DFT results

r2SCAN predicts that W3Mo4 in R-3m, #166 has a near-Fermi-level density of states (DOS, window half-width ≈ 0.2 eV) of 0.717 states/eV per atom.
PBE+D3(BJ) gives TiSSe in P3m1, #156 a near-Fermi-level density of states (DOS, window half-width ≈ 0.2 eV) of 0.249 states/eV per atom and a Fermi-surface average of v_F of 3.663 10⁵ m/s.
PBE predicts that CuPt-ordered GaAs0.5Sb0.5 in R3m, #160 (using the Al2AsSb cell parameters) (remark: doubtful) has a near-Fermi-level density of states (DOS, window half-width ≈ 0.2 eV) of 0.022 states/eV per atom.
SCAN predicts that MnCoPd3Ni3 in P-4m2 has a near-Fermi-level density of states (DOS, window half-width ≈ 0.2 eV) of 0.829 states/eV per atom, a spin polarization near the Fermi level of -68.08 % and a max. atomic spin moment m_s of 4.071 μ_B.
LDA predicts that NbRuO4 in Cmmm has a near-Fermi-level density of states (DOS, window half-width ≈ 0.2 eV) of 0.667 states/eV per atom.
rSCAN gives ordered Si0.5Sn0.5 in P-3m1, #164 a near-Fermi-level density of states (DOS, window half-width ≈ 0.2 eV) of 0.216 states/eV per atom.
PBEsol predicts that a sheet of HfNbSeSTe2 (+4.8% uniaxial strain in its plane, at right angles to a shortest lattice vector) (remark: doubtful) has a near-Fermi-level density of states (DOS, window half-width ≈ 0.2 eV) of 0.619 states/eV per atom.
PBEsol gives La2CoAlO6 in P4/mmm a near-Fermi-level density of states (DOS, window half-width ≈ 0.2 eV) of 0.343 states/eV per atom and a spin polarization near the Fermi level of -73.89 %.
PBE gives BaNiS2 in P4/nmm a near-Fermi-level density of states (DOS, window half-width ≈ 0.2 eV) of 0.499 states/eV per atom.
PBE predicts that Sr2FeOsO6 in P4/mmm, #123 has a near-Fermi-level density of states (DOS, window half-width ≈ 0.2 eV) of 0.437 states/eV per atom, a spin polarization near the Fermi level of 22.91 % and a max. atomic spin moment m_s of 3.515 μ_B.
optB88-vdW predicts that Hf2CN in P4/mmm, #123 (under biaxial strain of +3% in the (100) plane) has a near-Fermi-level density of states (DOS, window half-width ≈ 0.2 eV) of 0.241 states/eV per atom and a Fermi-surface average of v_F of 8.468 10⁵ m/s.
PBEsol predicts that TiVSi4 in Amm2, #38 (under biaxial strain of -2.4% in the (010) plane) (remark: doubtful: the k-mesh, or the interpolation on it, may be too coarse) has a near-Fermi-level density of states (DOS, window half-width ≈ 0.2 eV) of 0.524 states/eV per atom.
r2SCAN gives Ti4Al2CN in P-3m1 a near-Fermi-level density of states (DOS, window half-width ≈ 0.2 eV) of 0.444 states/eV per atom.
PBE predicts that W3Ta2 in Fmmm, #69 has a near-Fermi-level density of states (DOS, window half-width ≈ 0.2 eV) of 0.593 states/eV per atom.
r2SCAN predicts that ordered Zr0.2Ti0.8N in Immm, #71 (under biaxial strain of +2% in the (001) plane) has a near-Fermi-level density of states (DOS, window half-width ≈ 0.2 eV) of 0.434 states/eV per atom, an energy relative to the unstrained structure of 13.63 meV/atom and a mean in-plane normal stress in the tension-positive convention of 10.75 GPa.
r2SCAN predicts that SrSi2 in I4/mmm, #139 has a near-Fermi-level density of states (DOS, window half-width ≈ 0.2 eV) of 0.370 states/eV per atom, a Fermi-surface average of v_F of 5.071 10⁵ m/s, a C11 of 47.58 GPa, a C12 of 15.35 GPa, a C13 of -4.48 GPa and a C33 of 118.9 GPa.
r2SCAN predicts that ZrPtNi2Si4 in Pm, #6 (applied [010]–[001] shear of +3%) has a near-Fermi-level density of states (DOS, window half-width ≈ 0.2 eV) of 0.370 states/eV per atom, an energy relative to the unstrained structure of 2.609 meV/atom and a tangential stress of 1.885 GPa.
r2SCAN predicts that Cr3Co3Ge2 in P-6m2, #187 has a near-Fermi-level density of states (DOS, window half-width ≈ 0.2 eV) of 0.994 states/eV per atom.
PBEsol predicts that MnFeNi6 in P4/mmm, #123 (+1.5% biaxial (100) strain at constant perpendicular cell length) has a near-Fermi-level density of states (DOS, window half-width ≈ 0.2 eV) of 0.753 states/eV per atom, a spin polarization near the Fermi level of -37.85 %, a max. atomic spin moment m_s of 3.276 μ_B, an energy relative to the unstrained structure of 6.740 meV/atom and a mean in-plane normal stress in the tension-positive convention of 6.444 GPa.
LDA predicts that PdSn in Pnma, #62 has a near-Fermi-level density of states (DOS, window half-width ≈ 0.2 eV) of 0.260 states/eV per atom.
PBEsol gives NbCr in R-3m, #166 a near-Fermi-level density of states (DOS, window half-width ≈ 0.2 eV) of 1.059 states/eV per atom and a Fermi-surface average of v_F of 4.523 10⁵ m/s.
PBEsol predicts that ordered Sn0.375Ge0.625 in P-43m, #215 (remark: doubtful) has a near-Fermi-level density of states (DOS, window half-width ≈ 0.2 eV) of 0.053 states/eV per atom.
PBE predicts that B2 MnV has a near-Fermi-level density of states (DOS, window half-width ≈ 0.2 eV) of 0.359 states/eV per atom, a Fermi-surface average of v_F of 5.097 10⁵ m/s, a shear modulus (VRH average) of 121.7 GPa, a Hill-averaged Young's modulus of 312.8 GPa, a C11 of 491.3 GPa and a C12 of 119.1 GPa.
PBE+SOC gives ordered Sn0.1Ge0.9 in Imm2, #44 a near-Fermi-level density of states (DOS, window half-width ≈ 0.2 eV) of 0.027 states/eV per atom.